[r²SCAN+D4] 3C-GaP, (001) biaxial strain, ε = -2%: elastic strain energy = 7.917 meV atom⁻¹, average in-plane stress (tensile positive) = -3.246 GPa
[r2SCAN] Zn3CdSe2Te2 (space group Pm), (001) in-plane biaxial strain of +2.4%, no out-of-plane cell relaxation: elastic strain energy = 10.67 meV atom⁻¹, average in-plane stress (tensile positive) = 2.603 GPa
[PBE] Ga2InScO6 (space group P-3m1), (10-10) biaxial strain, ε = -3%: elastic strain energy = 17.70 meV atom⁻¹, average in-plane stress (tensile positive) = -8.236 GPa
[PBE+D3(BJ)] 1T-HfS2 (space group P-3m1), -1% biaxial strain in the (0001) plane: elastic strain energy = 2.510 meV atom⁻¹, average in-plane stress (tensile positive) = -1.780 GPa
[SevenNet-0 (machine-learned potential)] TiCd2GeO6 (space group R3), (0001) biaxial strain, ε = -2%: elastic strain energy = 9.461 meV atom⁻¹, average in-plane stress (tensile positive) = -6.318 GPa
[MEAM (force field)] B1 NbC, (001) biaxial strain, ε = +0.8%: elastic strain energy = 2.676 meV atom⁻¹, average in-plane stress (tensile positive) = 4.446 GPa
[PET-MAD-S 1.6 (machine-learned potential)] TaZr2N3 (space group I4/mmm), +4.5% uniaxial strain along [100], other dimensions held: elastic strain energy = 25.76 meV atom⁻¹, applied uniaxial stress (σ > 0 for tension) = 15.01 GPa
[SevenNet-0 (machine-learned potential)] PtCoMn (space group I4mm), (100) biaxial strain, ε = +1.5%: elastic strain energy = -0.322 meV atom⁻¹, average in-plane stress (tensile positive) = 0.015 GPa